Computed values

Ag in Fm-3m, under (111)[11-2] shear, all other stress components relaxed; r²SCAN; separation of the neighboring silver atoms pulled apart most when sheared to 0% strain: 2.903 Å; separation of the neighboring silver atoms pulled apart most when sheared to 1.4% strain: 2.920 Å; separation of the neighboring silver atoms pulled apart most when sheared to 3.5% strain: 2.946 Å; separation of the neighboring silver atoms pulled apart most when sheared to 7% strain: 2.990 Å; separation of the neighboring silver atoms pulled apart most when sheared to 10.5% strain: 3.037 Å; separation of the neighboring silver atoms pulled apart most when sheared to 12.2% strain: 3.061 Å